Computed values

| Crystal | System | Theory | Remark | Result |
|---|---|---|---|---|
| TiN (100), bare | reaction [C4H9S]* + TiI4 → I* + [C4H9S]TiI3* at a full inhibitor layer of butanethiol (bound by BuSH → C4H9S* + ½ H2; 5.6 per nm²), less one molecule per cell,, in-plane cell area 1.78 nm², pressure of the gas 10 Pa | transition-state theory on rev-vdW-DF2//r2SCAN+rVV10 | not checked against measurements; from a constrained structure, not a true saddle; the reference layer relaxed to a lower form; the top is only an upper limit; the top may be a constrained point on the way into the layer; the top of the way in, as none of the reaction's own was located; with estimated vibrations | log10 of the rate constant of the reaction from the adsorbed state in s⁻¹ (400 °C) -7.5 |
| amine-functionalized monoclinic HfO$_2$(001) bearing 3.8 bridging NH$_2$ and 3.8 bridging OH groups per square nanometer | reaction N-H* + Ru(tmm)(CO)3 → N-Ru(CO)3(tmm·H)* (Ru(tmm)(CO)3 = tricarbonyl(trimethylenemethane)ruthenium), surface cell area 1.06 nm² | r2SCAN+rVV10 | this method missed its lab check on barriers; the slab has a lower form | transition-state energy (relative to the separated reactants) 0.91 eV |
| wurtzite CoO(0001) with 5.7 bridging OH per nm² (a model of cobalt's native oxide) | (cyclopentadienyl)tris(dimethylamido)hafnium adsorbed, 1.40 nm² cell, gas at 10 Pa | transition-state theory on r2SCAN+rVV10 | not checked against measurements; includes a rearrangement of the surface | log10 of the equilibrium fractional coverage by the intact molecule, ignoring reactions (250 °C) -2.3 |
| amorphous SiO$_2$ with 4.1×10¹⁴ OH/cm² | HfCl4 adsorbed on a full inhibitor layer of phenylphosphonic acid (bound by PhPO3H2 + OH* → PC6H6O3* + H2O; 3.4 per nm²), less one molecule per cell,, surface cell area 1.45 nm² | transition-state theory on HSE06-D3(BJ)//r2SCAN+rVV10 | not checked against measurements; one patch of a glass that a learned potential made; the slab has a lower form; with estimated vibrations | Arrhenius activation energy of molecular desorption (250 °C) 2.02 eV; log10 of the rate constant of molecular desorption in s⁻¹ (150 °C) -6.1; log10 of the rate constant of molecular desorption in s⁻¹ (250 °C) -1.5; log10 of the rate constant of molecular desorption in s⁻¹ (350 °C) 1.6 |
| bare W(110) | reaction Hf(NMe2)4 → C8H23HfN4* + H* (by C-H scission; Hf(NMe2)4 = tetrakis(dimethylamido)hafnium) at a full inhibitor layer of FC6H4NH2 (bound by FC6H4NH2 → C6H5NF* + ½ H2; 2.7 per nm²), 1.48 nm² cell | optB88-vdW//r2SCAN+rVV10 | not checked against measurements; a product has no bond to the surface, and might desorb; other bonds change too | reaction energy (from the separated reactants to the adsorbed products) -2.90 eV |
| clean Cu(111) surface | bis(ethylcyclopentadienyl)ruthenium adsorbed on a full inhibitor layer of imidazole (bound by imidazole → C3H3N2* + ½ H2; 6.1 per nm²), less one molecule per cell,, surface cell area 1.48 nm² | transition-state theory on r2SCAN+rVV10 | not checked against measurements; with estimated vibrations | Arrhenius activation energy of molecular desorption (250 °C) 0.67 eV; log10 of the prefactor of molecular desorption in s⁻¹ (250 °C) 18.2; log10 of the rate constant of molecular desorption in s⁻¹ (150 °C) 10.2; log10 of the rate constant of molecular desorption in s⁻¹ (250 °C) 11.8; log10 of the rate constant of molecular desorption in s⁻¹ (350 °C) 12.8 |
| amorphous TiO2 with 4.1 OH per nm², carrying the product of O-H* + MoO2(acac)2 → O-MoO2(acac)* + Hacac | reaction MoO2(acac)* + H2 → MoHO2* + Hacac, 1.46 nm² cell | r2SCAN+rVV10 | one patch of a glass that a learned potential made; the precursor's own reaction is doubtful | zero-point correction to the transition-state energy (relative to the separated reactants) 0.12 eV |
| clean Ru(0001) surface | tricarbonyl(trimethylenemethane)ruthenium adsorbed on a full inhibitor layer of (3-aminopropyl)triethoxysilane (bound by APTES → SiC9H22NO3* + ½ H2; 1.3 per nm²), less one molecule per cell,, surface cell area 1.57 nm² | transition-state theory on rev-vdW-DF2//r2SCAN+rVV10 | not checked against measurements; with estimated vibrations | Arrhenius activation energy of molecular desorption (250 °C) 0.86 eV; log10 of the rate constant of molecular desorption in s⁻¹ (150 °C) 7.9; log10 of the rate constant of molecular desorption in s⁻¹ (250 °C) 9.9; log10 of the rate constant of molecular desorption in s⁻¹ (350 °C) 11.2 |
| non-crystalline RuO$_2$ skin on Ru(0001) carrying 3.8 OH groups per nm² (native oxide of ruthenium, modelled) | reaction Ru(chd)(CO)3 → Ru(chd)(CO)2* + CO (Ru(chd)(CO)3 = tricarbonyl(1,3-cyclohexadiene)ruthenium), surface cell area 1.57 nm² | rev-vdW-DF2//r2SCAN+rVV10 | r2SCAN+rVV10 missed its lab check on barriers; a lower, reacted state exists; a structure isn't fully relaxed; its electronic state is in doubt; one patch of a glass that a learned potential made; other bonds change too | activation barrier (from the adsorbed state) 0.87 eV |
| amorphous Al2O3 with 7.2 OH per nm² | reaction O-H* + InMe3 → O-InMe2* + CH4 (InMe3 = trimethylindium) at a full inhibitor layer of aniline (bound by aniline + OH* → C6H6N* + H2O; 4.5 per nm²), less one molecule per cell,, 1.11 nm² cell, gas at 10 Pa | transition-state theory on rev-vdW-DF2//r2SCAN+rVV10 | not checked against measurements; one patch of a glass that a learned potential made; the slab has a lower form; with estimated vibrations | log10 of the net rate per site in s⁻¹, ignoring competing reactions (150 °C) -8.0; log10 of the net rate per site in s⁻¹, ignoring competing reactions (250 °C) -7.1; log10 of the net rate per site in s⁻¹, ignoring competing reactions (350 °C) -6.5 |
| clean Mo(110) surface | reaction [C4H9S]* + MoO2Cl2 → Cl* + [C4H9S]MoO2Cl* at a full inhibitor layer of butanethiol (bound by BuSH → C4H9S* + ½ H2; 5.9 per nm²), less one molecule per cell,, surface cell area 1.54 nm² | rev-vdW-DF2//r2SCAN+rVV10 | not checked against measurements | reaction energy (from the separated reactants to the adsorbed products) -2.97 eV; reaction energy (from the separated reactants to the separated products) 1.07 eV |
| amorphous MoO$_3$, OH coverage 4.1 nm⁻² (native MoOx model) | reaction [C2H5O]* + MoO2Cl2 → Cl* + [C2H5O]MoO2Cl at a full inhibitor layer of ethanol (bound by EtOH + OH* → C2H5O* + H2O; 3.4 per nm²), in-plane cell area 1.46 nm², pressure of the gas 10 Pa | transition-state theory on HSE06-D3(BJ)//r2SCAN+rVV10 | not checked against measurements; a structure isn't fully relaxed; from a constrained structure, not a true saddle; one patch of a glass that a learned potential made; with estimated vibrations | log10 of the net rate per site in s⁻¹, ignoring competing reactions (250 °C) 3.1; log10 of the net rate per site in s⁻¹, ignoring competing reactions (400 °C) 2.5; log10 of the net rate per site in s⁻¹, ignoring competing reactions (550 °C) 1.9 |